Simulation summary

Crystal, Symmetry, Method, Result
cubic Ni2Mg3Si, "Fd-3m, #227", r2SCAN, 450 nm reflectance 58 %; 550 nm reflectance 61 %; 633 nm reflectance 66 %; 650 nm reflectance 65 %
rhombohedral RbCs4H5, "R-3m, #166", r²SCAN+rVV10, number of electrons in occupied 5p states per Cs atom 6.0; occupied Cs 5p band center relative to the valence band maximum -8.44 eV; number of electrons in occupied 4p states per Rb atom 6.0; occupied Rb 4p band center relative to the valence band maximum -10.75 eV; number of electrons in occupied 1s states per H atom 1.6; occupied H 1s band center relative to the valence band maximum -0.68 eV
tetragonal Ga4CuPt3Ca2, "P-4m2, #115", r2SCAN, Ca-3d N(EF) per eV per Ca atom 0.40; Pt-5d N(EF) per eV per Pt atom 0.30; Cu-3d N(EF) per eV per Cu atom 0.12; Ga-4s N(EF) per eV per Ga atom 0.068; Ga-4p N(EF) per eV per Ga atom 0.51
cubic MgBiBa2O6, "Fm-3m, #225", r2SCAN, EFG Vzz (Ba) 0.00 ×10²¹ V/m²; EFG Vzz (Bi) 0.00 ×10²¹ V/m²; EFG Vzz (Mg) 0.00 ×10²¹ V/m²; EFG Vzz (O) 7.18 ×10²¹ V/m²; asymmetry parameter η of the O EFG tensor 0.00; O NQCC (absolute value) 4.45 MHz
tetragonal Pd6NiTa, "I4/mmm, #139", r2SCAN, small-sphere absorption in water over the 400–700 nm range 12 μm²/μm³; small-sphere absorption in water over the 700–1350 nm range 2.9 μm²/μm³
hexagonal UGdH2I4, "P-6m2, #187", r²SCAN+rVV10, magnetic moment on the uranium atom 2.36 Bohr magnetons
Cu7O4(TeO4)2(SO4)2, P-1, r2SCAN, average Bader charge of Cu 1.35 e; average Bader charge of Te 2.44 e; average Bader charge of S 4.08 e; average Bader charge of O -1.12 e
Pt7SnSi2, I4/mmm, r2SCAN, Pt-5d N(EF) per eV per Pt atom 0.26; Sn-5s N(EF) per eV per Sn atom 0.096; Sn-5p N(EF) per eV per Sn atom 0.23; Si-3p N(EF) per eV per Si atom 0.22
V6Mo5Pd, Immm, r2SCAN, atomic volume 14.2 Å³ per atom
rhombohedral UZn2CsCl8, "R-3, #148", HSE06, theoretical minimum direct energy gap 3.23 eV
Mn2O(PO4), P-1, r²SCAN+U, shortest P–O distance 1.52 Å; shortest Mn–O distance 1.90 Å
hexagonal Zn3PtRh2Y3, "P-62m, #189", r2SCAN, number of electrons in occupied 4d states per Y atom 2.2; occupied Y 4d band centre relative to EF -2.55 eV; number of electrons in occupied 4d states per Rh atom 8.6; occupied Rh 4d band centre relative to EF -2.40 eV; number of electrons in occupied 5d states per Pt atom 9.2; occupied Pt 5d band centre relative to EF -3.55 eV